According to hybrid DFT (HSE06), interstitial B in WO3 (P21/c) (with the pure elements as reservoirs) (remark: a lower state may be missing; not converged with the cell's size; not checked against measurements) has a defect formation energy ΔHD,q (q = +2, EF = EV) of -8.35 eV. According to HSE06-D3(BJ)//r2SCAN+rVV10, MoO2Cl2 adsorbed on a full inhibitor layer of pyrrole (bound by pyrrole + OH* → C4H4N* + H2O; 2.7 per nm²), less one molecule per cell, on amorphous Al2O3 with 7.2×10¹⁴ OH/cm² (slab cell with a surface area of 1.11 nm²) (remark: not checked against measurements; one patch of a glass that a learned potential made; the slab has a lower form) has an adsorption energy of the intact molecule, negative when bound of -1.22 eV. According to hybrid DFT (HSE06), interstitial oxygen in amorphous InGaZnO4 quenched at 3 K/ps (site with a peroxide configuration at q = 0, O–Ga bonds of 1.93 and 1.94 Å on one O, O–In of 2.25 Å and O–Zn of 2.38 Å on the other) (remark: a learned potential made the glass; not checked against measurements, and a related check on crystals missed; one site in one model) has a (0/−2) charge transition level above the VBM of 1.75 eV. According to B2GP-PLYP-D3(BJ)//ωB97X-D3(BJ), H⁻ production by DEA to gas-phase (CH2SiH3)2 with SiH3CH2CH2SiH2 as the neutral fragment (parent molecule: 1,4-disilabutane) (remark: not checked against measurements) has a thermochemical threshold at 0 K of 3.33 eV.